DFT results

r²SCAN+U predicts that Ba₂Fe(BO₃)₂ (P1̄, triclinic) has an rms atomic displacement of barium per Cartesian direction at 0 K of 0.037 Å, an rms atomic displacement of iron per Cartesian direction at 0 K of 0.044 Å, an rms atomic displacement of boron per Cartesian direction at 0 K of 0.053 Å and an rms atomic displacement of oxygen per Cartesian direction at 0 K of 0.061 Å.
HSE06 with spin–orbit coupling predicts that mobile holes (h⁺) in Ga₄GeSb₂Te (I4̄2m, tetragonal) has a thermopower at 900 K for a doping level of 1e+18 cm⁻³ of 406 μV K⁻¹, a thermopower at 900 K for a doping level of 1e+19 cm⁻³ of 369 μV K⁻¹, a thermopower at 900 K for a doping level of 1e+20 cm⁻³ of 193 μV K⁻¹ and a thermopower at 900 K for a doping level of 1e+21 cm⁻³ of 79 μV K⁻¹.
r²SCAN+rVV10 predicts that In₆Se₃S₂ (R3̄m, rhombohedral) (absolute temperature 300 K) (remark: metallic, and in good metals electrons carry most of the heat; the lattice part leaves out scattering by electrons, so may be too high) has a lattice thermal conductivity of 0.67 W/(m K), a kL (no isotope scattering) of 0.67 W/(m K), a lattice thermal conductivity at a crystallite size of 100 nm of 0.63 W/(m K), a phonon thermal diffusivity of 0.42 mm²/s, a heat capacity at constant volume (Cv) of 1.60 MJ/(m³ K) and a heat-capacity-weighted phonon–phonon linewidth in per cent of frequency of 7.1.
r²SCAN predicts that Cu₂CdGeTeS₃ (Cm, monoclinic) (absolute temperature 300 K) has a κL,a of 3.9 W/(m K), a lattice thermal conductivity κl in the b direction of 3.6 W/(m K) and a lattice thermal conductivity κl in the c direction of 3.4 W/(m K).
r²SCAN with spin–orbit coupling gives mobile holes (h⁺) in TiTeSe₄ (Imma, orthorhombic) (remark: The undoped crystal's own electrons and holes change the coefficient by 10 μV/K or more up to 10¹⁸ per cm³ at 300 K, up to 10¹⁹ at 600 K and up to 10²⁰ at 900 K, and the second set's often at heavier doping and lower temperature too. Those values hang on the gap, and on giving electrons and holes the same relaxation time. r2SCAN usually makes a gap too narrow. HSE06 gives these bands a gap of 0.45 eV) a thermopower at 300 K for a doping level of 1e+18 cm⁻³ of 213 μV K⁻¹, a thermopower at 300 K for a doping level of 1e+19 cm⁻³ of 92 μV K⁻¹ and a thermopower at 300 K for a doping level of 1e+20 cm⁻³ of 66 μV K⁻¹.
r²SCAN with spin–orbit coupling gives negative charge carriers (e⁻) in KTlO₂ (R3̄m, rhombohedral) a thermopower at 900 K for a doping level of 1e+18 cm⁻³ of -496 μV K⁻¹, a thermopower at 900 K for a doping level of 1e+19 cm⁻³ of -302 μV K⁻¹ and a thermopower at 900 K for a doping level of 1e+20 cm⁻³ of -130 μV K⁻¹.
PBEsol on HSE06 bands predicts that electrons in BeTe (F-43m) (remark: The power factor isn't converged with the carriers' mesh of wavevectors) has a 300 K drift mobility of 430 cm²/(V s), a weighted carrier mobility at 300 K of 420 cm²/(V s), a diffusivity at 300 K of 11 cm²/s, a momentum relaxation time at 300 K of 90 fs, an acoustic-mode share of the electrical resistance to the nearest 5 per cent of 30 and a conductivity mass (300 K) of 0.37 m0.
r²SCAN predicts that Zr₃AlN (Cmcm, orthorhombic) has a plasma energy ħω_p along a of 5.3 eV, an ωp (E ∥ b) of 1.8 eV and a c-axis plasma frequency of 3.1 eV.
HSE gives guanidinium tribromocadmate (C2/c, monoclinic) a high-frequency dielectric constant ε∞ of 3.02, a refr. index of 1.74, a birefringence δ of 0.126, a below-gap reflectance of 0.073 and a clamped-ion polarisability of 20.0 Å³ per formula unit.
HSE predicts that the Bi 4f7/2 XPS peak of rhombohedral bismuth selenide (R3̄m, rhombohedral) has a binding energy with respect to the top of the valence band of 156.22 eV.
r²SCAN+rVV10 gives Sr₄P₂Se (Fd3̄m, cubic) (absolute temperature 300 K) a frequency at which the normalised accumulated lattice thermal conductivity for 100 nm crystallites reaches 50% of 55 1/cm and a frequency at which the normalised accumulated lattice thermal conductivity for 100 nm crystallites reaches 90% of 116 1/cm.
r²SCAN predicts that lithium orthoplumbate (Cmcm, orthorhombic) (absolute temperature 300 K) has a median mean free path Λ of thermal energy carriers of 96 nm, a thermal-conductivity-weighted median phonon group velocity of 2.6 km s⁻¹ and a median phonon scattering time for heat-carrying modes of 35 ps.
r²SCAN predicts that Ti₅AlSb₂ (I4/mcm, tetragonal) has a Ti-projected ⟨ωph⟩ of 210 1/cm, an Al-projected ⟨ωph⟩ of 313 1/cm and a Sb-projected ⟨ωph⟩ of 142 1/cm.
r²SCAN gives Rb₂LiAsO₄ (Cmc2₁, orthorhombic) (remark: signs depend on the cell's orientation) a linear electrooptic coefficient r51 (electronic only) of -0.66 pm/V, a linear electrooptic coefficient r13 (electronic only) of -0.67 pm/V, a linear electrooptic coefficient r33 (electronic only) of 0.53 pm/V, a linear electrooptic coefficient r42 (electronic only) of 0.21 pm/V and a linear electrooptic coefficient r23 (electronic only) of 0.21 pm/V.
r²SCAN predicts that CaPd₂P₂ (I4/mmm, tetragonal) has a superconducting transition temperature for μ* = 0.10 of 1.4 K and a superconducting transition temperature for μ* = 0.16 of 0.37 K.
r²SCAN with spin–orbit coupling predicts that holes in Sr2Ti3O8 (C2/m) has a thermopower at 600 K for a doping level of 1e+18 cm⁻³ of 783 μV K⁻¹, a thermopower at 600 K for a doping level of 1e+19 cm⁻³ of 585 μV K⁻¹, a thermopower at 600 K for a doping level of 1e+20 cm⁻³ of 387 μV K⁻¹ and a thermopower at 600 K for a doping level of 1e+21 cm⁻³ of 198 μV K⁻¹.